Calculated properties

* monoclinic AgSn2As3 (space group #9), Al_Sn (site 2 of 2), 1 in every 12 substituted: HSE06 hybrid DFT ΔE_sub -0.54 eV
* trigonal Mg6Pd2Cu (space group #164), Au_Cu, 1 in every 4 substituted: r2SCAN meta-GGA ΔE_sub -1.17 eV